{"compound": "TiV5", "space_group": "P2/m", "method": "PBEsol", "N(E) within ~0.4 eV of E_F [states/eV per atom]": 1.635, "Hill shear modulus [GPa]": 32.20, "VRH Young's modulus [GPa]": 91.06, "Poisson's ratio (Voigt–Reuss–Hill average)": 0.414, "longitudinal sound speed in the polycrystalline material [km s⁻¹]": 5.943, "v_t (polycrystal) [km s⁻¹]": 2.279}
{"compound": "CeTiGe(100)", "space_group": "P4/nmm", "system": "8.0 Å film", "method": "GAM", "N(E) within ~0.2 eV of E_F [states/eV per atom]": 2.909, "near-E_F spin polarization [%]": 65.07, "maximum local spin moment [Bohr magnetons]": 1.414}
{"compound": "SrMg5In2(010)", "space_group": "Immm", "system": "13.0 Å film", "method": "PBEsol", "N(E) within ~0.2 eV of E_F [states/eV per atom]": 0.455}
{"compound": "PdNiGe", "space_group": "P4/nmm", "system": "neutral He at an interstitial site (He_{i}), 24-atom cell", "method": "HSE06", "N(E) within ~0.4 eV of E_F [states/eV per atom]": 0.155}
{"compound": "Sc2PtSn(010)", "space_group": "P21/m", "system": "4.4 Å film", "method": "PET-MAD-S 1.6 (machine-learned potential)", "surface formation energy [J/m²]": 1.28}
{"compound": "RbScCr2O8", "space_group": "C2/m", "method": "evGW@r2SCAN", "computed maximum bandgap in the neighbourhood of the Fermi energy [eV]": 5.943, "computed occupied-unoccupied gap [eV]": 5.943}
{"compound": "PdNi5Se8", "space_group": "I-4m2", "system": "neutral Se-on-Ni antisite (6-fold site), 28-atom cell", "method": "HSE06", "N(E) within ~0.4 eV of E_F [states/eV per atom]": 0.413}
{"compound": "K2TlFeO4", "space_group": "I-4", "method": "LAK", "remark": "not the ground state", "maximum local spin moment [Bohr magnetons]": 3.987}
{"compound": "beta-Ca3N2(10-10)", "system": "7.1 Å film", "method": "PBEsol+D3(BJ)", "remark": "doubtful: it includes the strain energy of another functional's geometry", "surface formation energy [J/m²]": 1.17}
{"compound": "Ba2Mg2Ga", "space_group": "P-1", "method": "r2SCAN", "a [Å]": 7.102, "b lattice parameter [Å]": 7.106, "c lattice constant [Å]": 8.027}
{"compound": "NiAg2Cu4(11-20)", "space_group": "R3m", "system": "5.3 Å film", "method": "r2SCAN+rVV10", "N(E) within ~0.2 eV of E_F [states/eV per atom]": 0.443, "near-E_F spin polarization [%]": -19.37, "maximum local spin moment [Bohr magnetons]": 0.735}
{"compound": "Mg2Sc6C", "space_group": "Fm-3m", "system": "N substituting for C, 1 in 4", "method": "rev-vdW-DF2", "N(E) within ~0.4 eV of E_F [states/eV per atom]": 1.178}
{"compound": "Ba2InO4", "space_group": "I4/mmm", "system": "(001) surface, 6.6 Å film", "method": "PBEsol", "N(E) within ~0.2 eV of E_F [states/eV per atom]": 1.391}
{"compound": "Sr6MgAg(100)", "space_group": "I4/mmm", "system": "5.7 Å film", "method": "HSE06", "computed band gap E_g [eV]": 0.00}
{"compound": "CoCu2Al3", "space_group": "P3m1", "method": "r2SCAN+rVV10", "computed band gap E_g [eV]": 0.00}
{"compound": "LiCaGaN2", "space_group": "P21/c", "system": "Co-on-Li substitution (Co_{Li}), 25% Co", "method": "PBEsol+SOC", "total spin moment m_s of the cell [Bohr magnetons]": 1.997, "maximum local spin moment [Bohr magnetons]": 1.728, "maximum on-site orbital magnetic moment (absolute value) [Bohr magnetons]": 0.156}
{"compound": "Sn3Ge3Se5Te", "space_group": "P1", "system": "neutral antisite Te on the Sn sublattice (Te_{Sn}) (next to 5 Se and 1 Te), 36-atom cell, from the pure elements", "method": "HSE06", "remark": "doubtful: it includes the strain energy of another functional's geometry", "energy of formation [eV]": 1.71}
{"compound": "Pd3AsSe(100)", "space_group": "C2/m", "system": "15.3 Å film", "method": "HSE06", "computed band gap E_g [eV]": 0.00}
{"compound": "Ga3Al3As2Sb4", "space_group": "Pmm2", "method": "r2SCAN", "computed maximum bandgap in the neighbourhood of the Fermi energy [eV]": 0.474, "computed occupied-unoccupied gap [eV]": 0.474}
{"compound": "Ti3Co2Cu3(10-10)", "space_group": "P-62m", "system": "5.6 Å film", "method": "HSE06", "remark": "doubtful: it includes the strain energy of another functional's geometry", "surface formation energy [J/m²]": 2.76}
{"compound": "SnGe7Se8", "space_group": "Pm", "method": "HSE06", "computed maximum bandgap in the neighbourhood of the Fermi energy [eV]": 1.334, "computed occupied-unoccupied gap [eV]": 1.334}
{"compound": "CaIrP", "system": "(100)-oriented slab, about 8 Å thick (on the ordered crystal's own axes), with Ba for the outermost Ca", "method": "r2SCAN", "remark": "doubtful", "electron work function [eV]": 2.99}
{"compound": "PdNi4Cu4", "space_group": "I4/mmm", "system": "(100) surface, 7.6 Å film", "method": "r2SCAN", "N(E) within ~0.2 eV of E_F [states/eV per atom]": 0.734, "near-E_F spin polarization [%]": -60.21, "maximum local spin moment [Bohr magnetons]": 0.848}
{"compound": "half-Heusler TiPtGe", "system": "Cr-on-Ti substitution (Cr_{Ti}), 1 in 8", "method": "r2SCAN", "computed maximum bandgap in the neighbourhood of the Fermi energy [eV]": 0.382, "computed occupied-unoccupied gap [eV]": 0.382}